Simulation summary

lithium gallium ditelluride (space group R3m, #160), (11-20) slab, 4.3 Å thick film by DFT (PBEsol) => surface energy γ 0.2 J/m^2
Co2PAs (space group Pmn21), (010) surface, 5.2 Å film by SevenNet-l3i5 (machine-learned potential) => surface energy γ 1.6 J/m^2
L12 Au3Ni (space group Pm-3m, #221), (111) slab, 9.2 Å thick film by DFT (PBEsol) => surface energy γ 1.1 J/m^2
scandium indium nitride ScInN2 (space group P3m1, #156), (11-20) slab, 5.3 Å thick film by DFT (PBEsol) (remark: doubtful: it includes the strain energy of another functional's geometry) => surface energy γ 1.6 J/m^2